Calculated properties

an isolated pair of neutral S and Cl atoms, lowest electronic state found, spin-unrestricted
functional: scalar-relativistic r2SCAN
excess of α over β electrons at an interatomic distance of 1 Å: 1
excess of α over β electrons at an interatomic distance of 1.1 Å: 1
excess of α over β electrons at an interatomic distance of 1.2 Å: 1
excess of α over β electrons at an interatomic distance of 1.3 Å: 1
excess of α over β electrons at an interatomic distance of 1.4 Å: 1
excess of α over β electrons at an interatomic distance of 1.5 Å: 1

NHN adsorbed on Rh(211)
functional: rev-vdW-DF2
net atoms-in-molecules (AIM) charge of the adsorbate: -0.71 e
work function change upon adsorption at one adsorbate per 1.07 nm²: -0.35 eV
highest-frequency harmonic mode of the adsorbate: 3301 cm^-1

Al2O3/GaN(0001) interface with a nearby nitrogen vacancy, 1.5 Å into the GaN from interface 1 (Ga-face (0001) GaN against Al2O3), site bonded to 4 Ga
functional: HSE
remark: one site in one model; a metastable level; the defect moves or rebonds away from this site; includes a wider rearrangement of the stack; not converged with the cell's size; this method missed its lab check; includes rebonding
trap energy ET − Ev in GaN band-edge reference, vertical transition +2 → +3: 0.18 eV
lattice relaxation energy following the vertical +2 → +3 transition: 1.87 eV
mass-weighted displacement ΔQ between charge states +3 and +2: 11.5 amu^½ Å

bcc Fe in Im-3m, S on Fe's site
functional: GGA-PBEsol
solute local moment: 0.1 μ_B
change in total magnetic moment due to the defect: -1.9 μ_B